DFT results

compound & system & method & energy of the S = 5 state relative to the broken-symmetry S = 0 state [kJ/mol] & energy of the S = 4 state relative to the broken-symmetry S = 0 state [kJ/mol] & energy of the broken-symmetry S = 2 state relative to the broken-symmetry S = 0 state [kJ/mol] & energy of the S = 3 state relative to the broken-symmetry S = 0 state [kJ/mol] & energy of the S = 1 state relative to the broken-symmetry S = 0 state [kJ/mol] & energy of the S = 0 state relative to the broken-symmetry S = 0 state [kJ/mol] \\
\hline
gaseous Mn2(C8H20O4Sb)4 & from the crystal with space group P-1, 1 formula unit per primitive cell & r2SCAN on an unrelaxed geometry taken from a crystal & 0.0 & 171 & 210.0 & 344 & 423 & 702 \\